Task: estimate the LDA result for MoReS3Se [P3m1] ((0001) in-plane biaxial strain of +3%).
Answer: average DOS within approximately ±0.2 eV of the Fermi level 0.547 states/eV per atom

Q: What does SCAN give for nickeline (nickel arsenide)?
A: The average DOS within approximately ±0.2 eV of the Fermi level is 0.543 states/eV per atom.

Q: What does LDA give for shandite Ni3Sn2S2 (under an applied pressure of 20 GPa)?
A: The average DOS within approximately ±0.2 eV of the Fermi level is 0.422 states/eV per atom.

Q: What does rSCAN give for VNbSiN [R3m] (under an applied pressure of 4.5 GPa)?
A: The average DOS within approximately ±0.2 eV of the Fermi level is 0.915 states/eV per atom and the average Fermi velocity is 3.037 10⁵ m/s.

Q: What does PBE give for NbRu [P4/mmm] (under an applied pressure of 10 GPa) (remark: doubtful: the average over energy may be far from the value at the Fermi level itself, and can even change the other way)?
A: The average DOS within approximately ±0.2 eV of the Fermi level is 1.116 states/eV per atom.

Q: What does PBE+D3(BJ) give for ordered Ga0.5Al0.5BN2 [P3m1] (under an applied pressure of 4 GPa)?
A: The average DOS within approximately ±0.2 eV of the Fermi level is 0.359 states/eV per atom.

Task: estimate the LDA result for ZrNbN2 [P-6m2] ((0001) in-plane biaxial strain of -3%).
Answer: average DOS within approximately ±0.2 eV of the Fermi level 0.299 states/eV per atom, average Fermi velocity 4.692 10⁵ m/s, E(ε) − E(0) 44.20 meV/atom and average of the two in-plane principal stresses (tension taken as positive) -22.45 GPa

Task: estimate the RPBE result for FeCo2NiB2 [Cm].
Answer: average DOS within approximately ±0.2 eV of the Fermi level 1.028 states/eV per atom, spin polarisation near the Fermi level -47.50 % and maximum spin magnetic moment on a single atom 1.985 Bohr magnetons

Q: What does PBE give for LiMg2Pt [Fm-3m]?
A: The average DOS within approximately ±0.2 eV of the Fermi level is 0.365 states/eV per atom, the average Fermi velocity is 8.216 10⁵ m/s, the polycrystalline shear modulus in the Voigt-Reuss-Hill approximation is 34.71 GPa, the polycrystalline Young's modulus (Hill) is 89.65 GPa, the elastic tensor component C11 is 94.87 GPa and the elastic tensor component C12 is 59.91 GPa.

Task: estimate the PBE result for Ti3Cr2N5 [C2/m].
Answer: average DOS within approximately ±0.2 eV of the Fermi level 0.376 states/eV per atom, spin polarisation near the Fermi level -9.81 % and maximum spin magnetic moment on a single atom 2.380 Bohr magnetons

Q: What does PBEsol give for Hf2V [P-3m1]?
A: The average DOS within approximately ±0.2 eV of the Fermi level is 0.922 states/eV per atom.

Task: estimate the PBE result for rutile-type iridium oxide.
Answer: average DOS within approximately ±0.2 eV of the Fermi level 0.517 states/eV per atom